{"formula": "Ca4Au4Si3Ge", "sg": "R3", "xc": "r²SCAN", "formation enthalpy [eV/atom]": -0.65}
{"formula": "NaAlSiSe4", "sg": "I-4", "xc": "r²SCAN", "average volume per atom [Å3/atom]": 26.3}
{"formula": "B4N2PAs", "sg": "Cm", "xc": "HSE06", "calculated bandgap [eV]": 0.99}
{"formula": "C11H17NO3", "sg": "P1", "xc": "LDA", "remark": "doubtful: it includes the strain energy of another functional's geometry", "formation enthalpy [eV/atom]": -0.33}